DFT results

Calculations on pyrite-type SiO2 [Pa-3] (gap: own, wavelength: 193, thickness: 500) with r²SCAN with independent particles and r²SCAN0's gap, at 193 nm yield a sub-direct-gap refractive index n(193 nm) of 1.93 and a Δn at 193 nm (for hν < direct E_g) of 0.000.